1T-hafnium diselenide was studied in PBE+D3(BJ), where its volumetric mass density equals 7.691 g cm⁻³, its average distance from each atom to its closest neighbor equals 2.666 Å, its lattice constant a equals 3.713 Å, its cell parameter along the c axis equals 6.083 Å and its ⟨d⟩ from the Se site to its 3 NNs equals 2.666 Å. Measurements on it find a density of 7.46 g/cm³ and a = 3.748, c = 6.159 Å (octahedral coordination).
Within PBE+D3(BJ), TaSbMo2O11 [R3m] is found to have a volumetric mass density of 4.794 g cm⁻³, an average distance from each atom to its closest neighbor of 1.802 Å, a lattice constant a of 5.654 Å, a cell parameter along the c axis of 25.17 Å and a ⟨d⟩ from the Sb site to its 6 NNs of 1.969 Å.
Within r2SCAN meta-GGA, aluminum antimonide [I-4m2, no. 119] is found to have a volumetric mass density of 5.311 g cm⁻³, an average distance from each atom to its closest neighbor of 2.822 Å, a lattice constant a of 5.416 Å, a cell parameter along the c axis of 3.171 Å and a shortest interatomic distance involving Al of 2.822 Å. Experimentally, AlSb (F-43m) has a density of 4.2176 g/cm³ (289 K, specific gravity 16/4 C).
Hg2AsBr [R3m, no. 160] was studied in DFT-LDA, where its volumetric mass density equals 7.698 g cm⁻³, its average distance from each atom to its closest neighbor equals 2.616 Å, its lattice constant a equals 4.416 Å, its cell parameter along the c axis equals 21.31 Å and its ⟨d⟩ from the Br site to its 4 NNs equals 2.934 Å.
Within PBE+D3(BJ), HfZr2TaTe8 [P2/m] is found to have a volumetric mass density of 7.866 g cm⁻³, an average distance from each atom to its closest neighbor of 2.849 Å, a lattice constant a of 6.610 Å, a lattice parameter b of 3.805 Å, a cell parameter along the c axis of 13.11 Å and a conventional unit cell angle β of 90.06 °.
ordered In0.5Al0.5N [R3m, no. 160] was studied in r2SCAN meta-GGA, where its volumetric mass density equals 5.455 g cm⁻³, its average distance from each atom to its closest neighbor equals 1.949 Å, its lattice constant a equals 3.302 Å, its cell parameter along the c axis equals 16.43 Å and its ⟨d⟩ from the Al site to its 4 NNs equals 1.953 Å.
Within rev-vdW-DF2, MoReS4 [P-6m2, no. 187] is found to have a volumetric mass density of 6.426 g cm⁻³, an average distance from each atom to its closest neighbor of 2.408 Å, a lattice constant a of 3.175 Å, a cell parameter along the c axis of 12.15 Å and a ⟨d⟩ from the S site to its 3 NNs of 2.408 Å.
Within DFT (PBEsol), DyFePt4 [P-6m2, no. 187] is found to have a volumetric mass density of 16.06 g cm⁻³, an average distance from each atom to its closest neighbor of 2.684 Å, a lattice constant a of 5.283 Å, a cell parameter along the c axis of 4.272 Å and an average distance from the Pt site to its first coordination shell of 2.634 Å.
Within rev-vdW-DF2, ordered TaWSe2.5Te1.5 [P3m1, no. 156] is found to have a volumetric mass density of 9.042 g cm⁻³, an average distance from each atom to its closest neighbor of 2.627 Å, a lattice constant a of 3.461 Å, a cell parameter along the c axis of 26.69 Å and a ⟨d⟩ from the Ta site to its 6 NNs of 2.649 Å.
Mg2SSe [P-4m2] was studied in DFT (PBEsol), where its volumetric mass density equals 2.730 g cm⁻³, its average distance from each atom to its closest neighbor equals 2.486 Å, its lattice constant a equals 4.098 Å, its cell parameter along the c axis equals 5.782 Å and its ⟨d⟩ from the Mg site to its 4 NNs equals 2.508 Å.
L12 PdNi3 was studied in DFT (PBE), where its volumetric mass density equals 9.694 g cm⁻³, its average distance from each atom to its closest neighbor equals 2.577 Å, its lattice constant a equals 3.644 Å and its ⟨d⟩ from the Pd site to its 12 NNs equals 2.577 Å.
Within DFT (PBE), HfW3O8 [C2/m, no. 12] is found to have a volumetric mass density of 10.15 g cm⁻³, an average distance from each atom to its closest neighbor of 1.998 Å, a lattice constant a of 9.974 Å, a lattice parameter b of 5.644 Å, a cell parameter along the c axis of 4.990 Å and a conventional unit cell angle β of 90.61 °.
Sn5Bi3 [R3m, no. 160] was studied in DFT (PBEsol), where its volumetric mass density equals 8.561 g cm⁻³, its average distance from each atom to its closest neighbor equals 3.112 Å, its lattice constant a equals 8.739 Å, its cell parameter along the c axis equals 10.74 Å and its average distance from the Sn site to its first coordination shell equals 3.128 Å.
Bi5SbSe6 [P3m1, no. 156] was studied in PBE+D3(BJ), where its volumetric mass density equals 7.877 g cm⁻³, its average distance from each atom to its closest neighbor equals 2.921 Å, its lattice constant a equals 4.203 Å, its cell parameter along the c axis equals 22.61 Å and its average distance from the Se site to its first coordination shell equals 3.017 Å.
Within DFT (PBEsol), ordered HfGe0.5Si1.5 [C2, no. 5] is found to have a volumetric mass density of 8.833 g cm⁻³, an average distance from each atom to its closest neighbor of 2.639 Å, a lattice constant a of 5.050 Å, a lattice parameter b of 8.596 Å, a cell parameter along the c axis of 5.115 Å and a conventional unit cell angle β of 119.5 °.
Within DFT (PBEsol), TaTiCN [R3m, no. 160] is found to have a volumetric mass density of 10.34 g cm⁻³, an average distance from each atom to its closest neighbor of 2.150 Å, a lattice constant a of 3.067 Å, a cell parameter along the c axis of 15.07 Å and a ⟨d⟩ from the Ti site to its 6 NNs of 2.156 Å.